Simulation summary

ZrHfPbBaO6 (F-43m, no. 216) by hybrid DFT (HSE06) -> electron effective mass 0.37 m_0
SrCaRuH6 (F-43m) by DFT (r2SCAN) -> electron effective mass 0.70 m_0
Y4N2STeSe (Cm, no. 8) by AK13 (remark: doubtful) -> electron effective mass 1.22 m_0
Pb3S2I2 (C2/m, no. 12) by r2SCAN+SOC -> electron effective mass 0.28 m_0
TaInOBr4 (C2, no. 5), free-standing 2D crystal, thickness of 4 layers by HSEsol+SOC -> electron effective mass 0.46 m_0
HfSe2 (Pca2_1, no. 29) by rev-vdW-DF2 -> electron effective mass 0.67 m_0
HgTl2Se2 (Pbam, no. 55) by PBEsol+D3 -> electron effective mass 0.30 m_0
SnAt2 (P63mc) by r2SCAN+rVV10 -> electron effective mass 0.20 m_0
Sn2Hg3Rb2S8 (P-1, no. 2) by DFT (r2SCAN) -> electron effective mass 0.32 m_0
HfGeO4 (P4/nbm, no. 125) by LAK -> electron effective mass 1.11 m_0
W2RuSe4 (P-1) by DFT (r2SCAN) -> electron effective mass 0.98 m_0
CaSbO4 (P-1, no. 2) by DFT (PBEsol) -> electron effective mass 0.79 m_0
Al4SeS5 (Cm) by rVV10 -> electron effective mass 0.60 m_0
Na2KRbSe2 (P4mm, no. 99) by rSCAN -> electron effective mass 0.26 m_0
Cu2TeBr6 (R-3), sheet, 2 layers by HSE06+D3 -> electron effective mass 0.51 m_0
CuLaSrSe3 (P2_1/m, no. 11) by r2SCAN+SOC -> electron effective mass 0.55 m_0
B5P2AsSb2 (C2, no. 5) by DFT (PBEsol) (remark: doubtful) -> electron effective mass 0.29 m_0
BeMgSe2 (Cm, no. 8) by r2SCAN+D3(BJ)-ATM (remark: doubtful) -> electron effective mass 0.42 m_0
Hg2Cs2Br2I3Cl (Pm, no. 6) by GAM -> electron effective mass 0.45 m_0
AlInS2 (C2, no. 5) by DFT (r2SCAN) (remark: doubtful) -> electron effective mass 0.65 m_0
BaSe2O5 (C2/c, no. 15) by OFR2 -> electron effective mass 1.23 m_0
Zn2MgS2Te (Imm2, no. 44) by DFT (r2SCAN) -> electron effective mass 0.20 m_0
MgSiPAs (Cc, no. 9) by DFT (PBEsol) -> electron effective mass 0.35 m_0
2H-SnS2 by r2SCAN+D3(BJ) -> electron effective mass 0.43 m_0
GeSb2Se4 (R3m, no. 160) by r2SCAN+rVV10 (remark: doubtful: the gap is so narrow that the bands may be inverted) -> electron effective mass 0.64 m_0
InAl3GaBP6 (Cm) by DFT (PBEsol) -> electron effective mass 0.31 m_0
Ge2STe (Pmc2_1, no. 26) by optB88-vdW (remark: doubtful) -> electron effective mass 0.22 m_0
Sn3TeO4Br2 (Amm2, no. 38) by hybrid DFT (HSE06) -> electron effective mass 0.33 m_0
BiSbSSe2 (P2/m, no. 10) by HSE06+D3(BJ) (remark: doubtful: the gap is so narrow that the bands may be inverted) -> electron effective mass 0.11 m_0
HfSSe (C2/m), sheet, 1 layer by HISS -> electron effective mass 0.35 m_0
SnSeO5 (C2/c) by DFT (PBEsol) -> electron effective mass 0.46 m_0
Al3InAs2Sb2 (R3m, no. 160) by DFT (r2SCAN) -> electron effective mass 0.11 m_0